Task: estimate the r2SCAN meta-GGA result for CuPdBaSi (R3m).
Answer: reflectivity for light of wavelength 450 nm 42 %, reflectivity for light of wavelength 550 nm 58 %, reflectivity for light of wavelength 633 nm 56 % and reflectivity for light of wavelength 650 nm 55 %